Computed values

## Ag2SiTe3 in Cc, no. 9
r2SCAN+rVV10 results
total magnetic moment per atom: 0.0 μB per atom

## BAsO3 in Pna21
r2SCAN meta-GGA results
atomic volume: 14 Å3/atom